{"compound": "NiAs", "space_group": "P63/mmc", "system": "started as wurtzite", "method": "DFT (PBEsol)", "E_form [eV/atom]": -0.02, "expt.": "formation enthalpy = -72 kJ/mol (hexagonal, 298 K)"}
{"compound": "MoNbS2Se2", "space_group": "No. 187", "method": "DFT (r2SCAN)", "remark": "doubtful: it includes the strain energy of another functional's geometry", "E_form [eV/atom]": -0.94}